Calculated properties

| formula | space group | case | method | remark | result |
|---|---|---|---|---|---|
| orthorhombic Cd4Bi6O13 | Amm2 | - | DFT-r2SCAN | without LO-TO splitting | maximum zone-center phonon frequency (no LO-TO splitting) 694 cm⁻¹ |
| monoclinic InGa5Te3Se3 | Cm | +2% strain applied along the [010] axis | HSE06+D3(BJ) | - | V/N 27 Å3/atom |